Crystal, Functional, Shortest bond from adsorbate Ru to surface Ru [Å], "Shortest interfacial C–Ru bond, adsorbate C to surface Ru [Å]", Ru–C bond length in the adsorbate [Å], Longest C–C bond in the adsorbed species [Å]
Ru(CH3C(CH)C(CH2)CH3)/Ru(10-15), rev-vdW-DF2, 2.44, 2.17, 2.02, 1.52